initially bare hexagonal La2O3(0001), after replacing 5.8 O per nm² by 2 F each, removal of one surface atom as LaF3(g), 1.20 nm² cell by rev-vdW-DF2//r²SCAN+rVV10 (remark: not checked against measurements; a rebuilt layer, which a real surface needn't reach; an upper bound; the slab may be too thin) → removal energy (at the easiest site found, with any ligands taken from the surface) 6.81 eV
Si(111), with one OH on each top Si atom, removal of one surface atom as Si(g), 1.15 nm² cell by r²SCAN+rVV10 (remark: not checked against measurements; an upper bound) → removal energy (at the easiest site found, with any ligands taken from the surface) 7.10 eV
4H-SiC(0001) surface with every top-layer Si capped by one H, after 1.0 H per nm² are exchanged for I, removal of one surface atom as SiI(g), 0.98 nm² slab cell by r²SCAN+rVV10 (remark: not checked against measurements; an upper bound; on the hexagonally stacked one of this polytype's two terraces) → removal energy (at the easiest site found, with any ligands taken from the surface) 9.32 eV
fluorinated MgO(111), with 13.1 bridging F per nm², after adsorbing 2.2 HF per nm², removal of one surface atom as MgF2(g), 0.92 nm² cell by RPBE//r²SCAN+rVV10 (remark: not checked against measurements; an upper bound) → removal energy (at the easiest site found, with any ligands taken from the surface) 3.69 eV
Cl-terminated Si0.5Ge0.5(100)-(2×1) (one Cl per dimer atom) after adsorption of 6.5 O atoms/nm², removal of one surface atom as SiCl2(g), 1.23 nm² slab cell by rev-vdW-DF2//r²SCAN+rVV10 (remark: not checked against measurements; a rebuilt layer, which a real surface needn't reach; an upper bound; one random arrangement of the alloy) → removal energy (at the easiest site found, with any ligands taken from the surface) 3.03 eV
initially clean Pd(111) after adsorption of 11.4 O atoms per nm², removal of one surface atom as PdO(g), 0.79 nm² slab cell by r²SCAN+rVV10 (remark: not checked against measurements; a rebuilt layer, which a real surface needn't reach; an upper bound; its electronic state is in doubt; r2SCAN+rVV10's magnetism here may be an artefact) → removal energy (at the easiest site found, with any ligands taken from the surface) 4.84 eV
NbN(100) from a bare start, with 10.3 N per nm² substituted, each by 3 F, removal of one surface atom as NF3(g), 0.78 nm² slab cell by RPBE//r²SCAN+rVV10 (remark: not checked against measurements; a rebuilt layer, which a real surface needn't reach; an upper bound; the slab may be too thin) → removal energy (at the easiest site found, with any ligands taken from the surface) 11.32 eV
rearranged model of free-OH-bearing amorphous SiO2 with HF adsorbed at an areal density of 4.1 nm⁻², removal of one surface atom as SiF4(g), 1.45 nm² slab cell by r²SCAN+rVV10 (remark: not checked against measurements; a rebuilt layer, which a real surface needn't reach; an upper bound; one patch of a glass that a learned potential made) → removal energy (at the easiest site found, with any ligands taken from the surface) 6.26 eV
initially bare ZrN (100) (4.8 nm⁻² N → O), removal of one surface atom as ZrO2(g), 0.84 nm² slab cell by RPBE//r²SCAN+rVV10 (remark: not checked against measurements; an upper bound; r2SCAN+rVV10's magnetism here may be an artefact) → removal energy (at the easiest site found, with any ligands taken from the surface) 7.86 eV
diamond(100)-(2×1), with one H on each dimer atom, after replacing 11.9 H per nm² by F, removal of one surface atom as CF4(g), 1.01 nm² slab cell by RPBE//r²SCAN+rVV10 (remark: not checked against measurements; an upper bound) → removal energy (at the easiest site found, with any ligands taken from the surface) 5.78 eV
initially bare In0.5Ga0.5As(110), after adsorbing 1.4 Cl per nm², removal of one surface atom as In(g), 1.46 nm² cell by HSE06//r²SCAN+rVV10 (remark: not checked against measurements; a rebuilt layer, which a real surface needn't reach; an upper bound; the alloy is an ordered stand-in) → removal energy (at the easiest site found, with any ligands taken from the surface) 4.36 eV
S-adsorbed Ge(100) (θ = 12.5 S/nm², clean starting surface: p(2×2), buckled dimers), removal of one surface atom as GeS(g), 1.28 nm² slab cell by rev-vdW-DF2//r²SCAN+rVV10 (remark: not checked against measurements; a rebuilt layer, which a real surface needn't reach; an upper bound) → removal energy (at the easiest site found, with any ligands taken from the surface) 2.38 eV